Calculated properties

optB88-vdW//rev-vdW-DF2 predicts that CH2NH* dissociation into CH2* and NH* on Ru(0001) (remark: not checked against measurements) has a reaction energy E_rxn, non-interacting separate adsorbates of -0.77 eV.
r2SCAN+rVV10 gives bis(ethylcyclopentadienyl)ruthenium adsorbed on TiN(111) capped with a complete NH layer in place of the next N layer (0.93 nm² of surface per supercell) a nearest molecule-to-surface H-H distance of 1.94 angstrom and a net Bader charge of the adsorbed molecule of -0.01 e.
a collision-limit estimate on PBE0-D3(BJ) with Lindemann falloff gives the gas-phase reaction CH3CH2C(O)CHCHCCH → CH2C(O)CHCHCCH + CH3 (remark: not checked against measurements) a lg(k_upper / s⁻¹) at 300 °C, 100 Pa of N2 of -12.2.
r2SCAN ΔSCF on r2SCAN+rVV10 geometries predicts that a Cl atom (in ClMoO2; bonded to Mo) of the adsorbed product of the step Si-H* + MoO2Cl2 → Si-MoO2Cl* + HCl on H-terminated Si(100)-(2×1) (one H per dimer atom) (0.85 nm⁻² coverage) (remark: not checked against measurements; the product may have lower forms) has an initial-state component of the Cl 2p3/2 binding energy shift with respect to Cl bound to Mo in gaseous MoO2Cl2 of -0.62 eV.